Within r²SCAN, bismuth tungsten oxide (No. 29) is found to have a powder d of 7.08 pm/V, a largest d with pump and harmonic polarised alike of 9.60 pm/V and a Miller ratio of 0.069 pm/V.

Within r²SCAN, BiZn₂ScO₆ (No. 146) is found to have a powder d of 8.74 pm/V, a largest d with pump and harmonic polarised alike of 12.1 pm/V and a Miller ratio of 0.133 pm/V.

Within r²SCAN, Y₃MgAlS₇ (No. 173) is found to have a powder d of 4.24 pm/V, a largest d with pump and harmonic polarised alike of 10.2 pm/V and a Miller ratio of 0.033 pm/V.

Within r²SCAN, Sr₂ZnSb₂ (No. 36) is found to have a powder d of 46.5 pm/V, a largest d with pump and harmonic polarised alike of 107 pm/V and a Miller ratio of 0.059 pm/V.

Y₁₁Nb₃O₂₄ (No. 1) was studied in r²SCAN, where its powder d equals 0.69 pm/V, its largest d with pump and harmonic polarised alike equals 1.13 pm/V and its Miller ratio equals 0.020 pm/V.

RbGe₃NbO₉ (No. 188) was studied in r²SCAN, where its powder d equals 0.11 pm/V, its largest d with pump and harmonic polarised alike equals 0.16 pm/V and its Miller ratio equals 0.011 pm/V.

Lu₁₅ScO₂₄ (No. 5) was studied in r²SCAN, where its powder d equals 0.18 pm/V, its largest d with pump and harmonic polarised alike equals 0.29 pm/V and its Miller ratio equals 0.007 pm/V.

YAgS2 (P3m1) was studied in r²SCAN, where its powder d equals 6.53 pm/V, its largest d with pump and harmonic polarised alike equals 8.75 pm/V and its Miller ratio equals 0.046 pm/V.

mullite-type Al₅O₆(BO₃) was studied in r²SCAN, where its powder d equals 0.22 pm/V, its largest d with pump and harmonic polarised alike equals 0.33 pm/V and its Miller ratio equals 0.056 pm/V.

InAlP2S8 (P222) was studied in r²SCAN, where its powder d equals 2.36 pm/V, its largest d with pump and harmonic polarised alike equals 3.22 pm/V and its Miller ratio equals 0.098 pm/V.

Ag₂CdSiSe₃S (No. 8) was studied in r²SCAN, where its powder d equals 17.9 pm/V, its largest d with pump and harmonic polarised alike equals 35.9 pm/V and its Miller ratio equals 0.090 pm/V.

biphosphammite (monoammonium phosphate) was studied in r²SCAN, where its powder d equals 0.53 pm/V, its largest d with pump and harmonic polarised alike equals 0.72 pm/V and its Miller ratio equals 0.229 pm/V.

Mg₃ZnSe₄ (No. 215) was studied in r²SCAN, where its powder d equals 4.66 pm/V, its largest d with pump and harmonic polarised alike equals 6.37 pm/V, its refractive index equals 2.169 and its Miller ratio equals 0.092 pm/V.

iodosodalite (Na₄Al₃Si₃O₁₂I) was studied in r²SCAN, where its powder d equals 0.32 pm/V, its largest d with pump and harmonic polarised alike equals 0.44 pm/V, its refractive index equals 1.533 and its Miller ratio equals 0.131 pm/V.

Zn₃Sn₂O₇ (No. 36) was studied in r²SCAN, where its powder d equals 1.19 pm/V, its largest d with pump and harmonic polarised alike equals 2.06 pm/V and its Miller ratio equals 0.030 pm/V.

Within r²SCAN, NH₄AgWS₄ (No. 82) is found to have a powder d of 16.1 pm/V, a largest d with pump and harmonic polarised alike of 22.0 pm/V and a Miller ratio of 0.246 pm/V.

Within r²SCAN, BeP2 (P41212) is found to have a powder d of 0.00 pm/V and a largest d with pump and harmonic polarised alike of 0.00 pm/V.

SiP2Se6 (R3) was studied in r²SCAN, where its powder d equals 40.1 pm/V, its largest d with pump and harmonic polarised alike equals 57.8 pm/V and its Miller ratio equals 0.102 pm/V.

Within r²SCAN, Mg₃TeSe₂ (No. 9) is found to have a powder d of 4.32 pm/V, a largest d with pump and harmonic polarised alike of 6.11 pm/V and a Miller ratio of 0.097 pm/V.

half-Heusler titanium nickel stannide (No. 216) was studied in r²SCAN, where its powder d equals 19.9 pm/V, its largest d with pump and harmonic polarised alike equals 27.2 pm/V, its refractive index equals 4.631 and its Miller ratio equals 0.002 pm/V.

Within r²SCAN, Ca₂AlRhO₅ (No. 36) is found to have a powder d of 2.55 pm/V, a largest d with pump and harmonic polarised alike of 4.13 pm/V and a Miller ratio of 0.050 pm/V.

Within r²SCAN, ZnGa₂SiAs₄ (No. 121) is found to have a powder d of 83.6 pm/V, a largest d with pump and harmonic polarised alike of 114 pm/V and a Miller ratio of 0.076 pm/V.

CaMg3(CO3)4 (R32) was studied in r²SCAN, where its powder d equals 1.07 pm/V, its largest d with pump and harmonic polarised alike equals 1.55 pm/V and its Miller ratio equals 0.242 pm/V.

Al₅P₃S₃ (No. 25) was studied in r²SCAN, where its powder d equals 8.75 pm/V, its largest d with pump and harmonic polarised alike equals 12.0 pm/V and its Miller ratio equals 0.081 pm/V.

Within r²SCAN, BaYMgNbO6 (P1) is found to have a powder d of 2.92 pm/V, a largest d with pump and harmonic polarised alike of 5.09 pm/V and a Miller ratio of 0.080 pm/V.

Within r²SCAN, hydrogen iodate (No. 19) is found to have a powder d of 5.60 pm/V, a largest d with pump and harmonic polarised alike of 7.65 pm/V and a Miller ratio of 0.191 pm/V.

Within r²SCAN, MgInAlS₄ (No. 82) is found to have a powder d of 7.66 pm/V, a largest d with pump and harmonic polarised alike of 10.5 pm/V and a Miller ratio of 0.184 pm/V.

Within r²SCAN, AgCd₂GaTe₄ (No. 121) is found to have a powder d of 86.2 pm/V, a largest d with pump and harmonic polarised alike of 118 pm/V and a Miller ratio of 0.204 pm/V.

Within r²SCAN, Hg₃Se₂Cl₂ (No. 199) is found to have a powder d of 0.65 pm/V, a largest d with pump and harmonic polarised alike of 0.89 pm/V, a refractive index of 2.351 and a Miller ratio of 0.007 pm/V.

AgAlGeTe₄ (No. 82) was studied in r²SCAN, where its powder d equals 165 pm/V, its largest d with pump and harmonic polarised alike equals 226 pm/V and its Miller ratio equals 0.213 pm/V.

Within r²SCAN, MgZnF₄ (No. 30) is found to have a powder d of 0.07 pm/V, a largest d with pump and harmonic polarised alike of 0.10 pm/V and a Miller ratio of 0.039 pm/V.

Y₆Al₂SiS₁₄ (No. 143) was studied in r²SCAN, where its powder d equals 3.12 pm/V, its largest d with pump and harmonic polarised alike equals 6.63 pm/V and its Miller ratio equals 0.021 pm/V.